DFT results

Li1 Pd3 Sr3 [Cmcm], +5.4% shear strain between [010] and [100] | r2SCAN+SOC | density of states N(E) averaged over approximately E<sub>F</sub> ± 0.4 eV: 0.406 states/eV per atom
L10 NiFe [P4/mmm], +1.5% uniaxial strain along [110] | MEAM (force field) | total energy per atom referenced to zero strain: 0.665 meV/atom | uniaxial tensile stress (negative in compression): 1.243 GPa
Cs4CuHgAs2 [C2/m] | r²SCAN | mass density: 5.372 g cm⁻³ | mean nearest-neighbour (NN) spacing: 3.075 angstrom | a: 8.242 angstrom | b lattice parameter: 11.28 angstrom | lattice parameter c: 6.291 angstrom | conventional unit cell angle β: 91.25 °
Na2PbHfSe4 [P2/m] | DFT-LDA | cell volume per atom: 24.2 Å3/atom